{"formula": "Sn3CuAu2", "sg": "P21/m, #11", "case": "Pd replacing Cu, 1 out of 4", "xc": "PBEsol", "mean density of states in a window of roughly ±0.4 eV centred on EF [states/eV per atom]": 0.354}
{"formula": "Zn2PdF6", "sg": "P-31m, #162", "xc": "r2SCAN+SOC", "remark": "doubtful: a missing or small moment may come from starting with too little spin, or none", "mean density of states in a window of roughly ±0.4 eV centred on EF [states/eV per atom]": 0.572}